First-principles data

crystal  case  method  remark  Hf 4f7/2 BE shift from the substrate signal [eV]
bare monoclinic-phase HfO2 (001) substrate  surface Hf atom (bonded to 6 O; 0.8 Å below the adsorbate-free surface's top heavy atom) beside intact adsorbed B2H6, adsorbate coverage of 0.95 per nm²  PBEsol ΔSCF on r2SCAN+rVV10 geometries  its lab check passed, but had no case like this; the surface is metastable, as it has a lower form; at best metastable, as a reacted form is lower; a bond of the surface opens; less sure for a transition metal in a compound  -0.14